First-principles data

Formula  Symmetry  System  Functional  Enthalpy relative to the fcc phase [meV/atom]
Xe  P63/mmc  at 4 GPa  optB88-vdW  -0.32